DFT results

Crystal; Space group; measured; Functional; Formation energy [eV per atom]
α-quartz germanium(IV) oxide; P3121; formation enthalpy = -537.6 kJ/mol (hexagonal); r2SCAN+rVV10; -1.8